Simulation summary

According to PBEsol on HSE06 geometries, tin replacing arsenic in AsGa (charge 0, spin 1/2, about C1 symmetry, nucleus: As with 4 Ga at 2.45 to 2.48 Å, 3.98 Å from the atom with the most spin) (remark: probably depends on the cell's size; sensitive to the k-mesh; the isotropic part lacks core polarization; in a test radical the isotropic part was over 25% off the all-electron value) has an isotropic ⁷⁵As hyperfine coupling a of 13.7 MHz and an axial ⁷⁵As hyperfine coupling b (A∥ = a + 2b) of 16.7 MHz.

At the HSE06 level, silicon replacing germanium complexed with arsenic replacing germanium in rutile GeO₂ [No. 136] (charge 0, spin 1/2, about C2v symmetry, nucleus: As with 6 O at 1.94 to 1.95 Å, part of the defect and with the most spin) (remark: this charge is never the stable one; the isotropic part lacks core polarization; in a test radical the isotropic part was over 25% off the all-electron value) shows an isotropic ⁷⁵As hyperfine coupling a of 8186 MHz and an axial ⁷⁵As hyperfine coupling b (A∥ = a + 2b) of -3.80 MHz.

At the r²SCAN on HSE06 geometries level, magnesium replacing silicon complexed with arsenic replacing silicon in 4H-CSi (4H polytype, charge +1, spin 1, on the hexagonal site of Si and the quasi-cubic site of Si, about Cs symmetry, nucleus: As with 4 C at 1.87 to 1.94 Å, part of the defect, 5.0 Å from the atom with the most spin) (remark: the isotropic part lacks core polarization; in a test radical the isotropic part was over 25% off the all-electron value) shows an isotropic ⁷⁵As hyperfine coupling a of 0.28 MHz and an axial ⁷⁵As hyperfine coupling b (A∥ = a + 2b) of 0.62 MHz.